monoclinic Cu$_2$ZnSnSe$_3$Te (#8), -2.4% biaxial strain in the (001) plane by r2SCAN+SOC -> density of states N(E) averaged over approximately E$_F$ ± 0.2 eV 0.034 states/eV per atom
tetragonal Zn$_2$GeSiP$_4$ (#121) by r2SCAN -> calculated smallest valence-to-conduction band gap at the same k-point 0.872 eV
alpha-SrSiO$_3$, +1.6% biaxial strain in the (100) plane, other dimensions held by PET-OMAD-S (machine-learned potential) -> strain energy 4.246 meV per atom, mean in-plane stress (negative in compression) 2.761 GPa
monoclinic InPt$_2$Si$_2$ (#12) by PET-OMAD-S (machine-learned potential) -> lowest optical phonon frequency at Γ (imaginary shown as negative) 47.23 cm-1